Sr$_3$TiVO$_7$ (space group #107) was studied in r²SCAN+U, where its G equals 85.6 GPa, its modulus of elasticity in tension equals 216 GPa, its Poisson ratio equals 0.26, its crystallographic density D$_x$ equals 5.13 g/cm^3, its bulk modulus of elasticity equals 149 GPa and its universal anisotropy index A^U equals 0.12. Within r²SCAN, SmZn5 (space group P6/mmm) is found to have a G of 50.7 GPa, a modulus of elasticity in tension of 128 GPa, a Poisson ratio of 0.26, a crystallographic density D$_x$ of 7.81 g/cm^3, a bulk modulus of elasticity of 89.3 GPa and a universal anisotropy index A^U of 0.43.